First-principles data

When lithium incorporated on the carbon sublattice (Li_C) in 3C-SiC (space group F4̄3m, no. 216) is calculated with HSE06, the distance from the Li atom to its nearest neighbour, C (charge 0) is 1.93 Å and the displacement of the Li atom from the lattice site (charge 0) is 1.65 Å.
When substitutional lithium (Li_C) in C (space group Fd3̄m, no. 227) is calculated with DD-RSH-CAM, the distance from the Li atom to its nearest neighbour, C (charge +1) is 1.72 Å, the displacement of the Li atom from the lattice site (charge +1) is 0.47 Å, the distance from the Li atom to its nearest neighbour, C (charge 0) is 1.74 Å, the displacement of the Li atom from the lattice site (charge 0) is 0.09 Å, the distance from the Li atom to its nearest neighbour, C (charge -1) is 1.68 Å and the displacement of the Li atom from the lattice site (charge -1) is 0.14 Å.